First-principles data

| crystal | space group | functional | computed energy band gap [eV] |
|---|---|---|---|
| O8 Pt3 Ra2 | C2/m | r²SCAN | 1.04 |